Simulation summary

r²SCAN run on hcp Ag in P6₃/mmc, No. 194, biaxially strained by -1% in the (112̄0) plane finished: DOS within ~0.2 eV of EF = 0.266 states/eV per atom, average electron speed at the Fermi level = 14.27 10⁵ m/s, strain-induced change in total energy = 0.822 meV atom⁻¹, ⟨σ∥⟩ (tension positive) = -1.075 GPa